Computed values

compound, case, method, remark, shortest bond from adsorbate Cu to surface Cu [Å], shortest bond from adsorbate Cu to surface Al [Å], shortest bond from adsorbate O to surface Al [Å], shortest bond from adsorbate C to surface Al [Å], longest C-C bond length within the adsorbate [Å], longest C-O bond length within the adsorbate [Å]
Cu(acac)2 adsorbed on Al-terminated θ-CuAl2(001) precovered with 1.6 CH3CH(CH2)CH3 per nm², "1.83 nm² cell, acac: acetylacetonate", rev-vdW-DF2, a bond is so stretched that an adsorbate may be little more than its pieces; the layer rearranges into a lower form than its reference; a pose with a barely broken bond is lower; an adsorbed state may be short-lived; it may split as it lands, 2.39, 2.54, 1.79, 2.09, 1.56, 1.44